Computed values

formula & system & method & remark & initial-state O 1s binding-energy shift (relative to its element's mean in the defect-free film) [eV] & initial-state O 1s binding-energy shift (relative to the same atom without the defect) [eV] \\
\hline
underdense amorphous InGaZnO$_{4}$ of density 4.75 g/cm³ & O atom (bonded to 2 In, 1 Ga and 1 Zn; 3.41 Å from the defect) at an O vacancy holding one H (charge -1; as H on metal; the missing O was bonded to 1 In, 1 Ga and 1 Zn; nearest metals Zn at 1.6 Å, Ga at 2.0 Å, In at 2.5 Å, Ga at 3.2 Å and Zn at 3.7 Å) & r²SCAN & not checked against measurements; a learned potential made the glass; metals trap two of the electrons, and in HSE06 such forms are almost never as stable as charge +1; without the cell's charged background, about 0.2 eV higher per unit of positive charge; with the core hole its sign may differ & 0.15 & -0.71 \\